Calculated properties

PBEsol predicts that NaZnCdInS4 (P1) (P1 order with 80% unlike pairs) (remark: doubtful: it relaxed to a cell whose proportions differ from the given one's by over 8%) has an average volume per atom of 23.4 A^3/atom.

vdW-DF-C09 predicts that MnLa$_{2}$BaS$_{5}$ (No. 140) (non-spin-polarized) (remark: doubtful: it includes the strain energy of another functional's geometry) has an energy difference ΔE with respect to the ferromagnetically initialised state of 1309 meV per Mn atom.

r2SCAN gives ZnHgSe$_{2}$ (No. 8) (-1.5% axial strain in the [11$\bar{2}$0] direction) an average volume per atom of 25.9 A^3/atom.

r2SCAN predicts that VTiHf$_{2}$O$_{8}$ (No. 59) has an average volume per atom of 11.3 A^3/atom.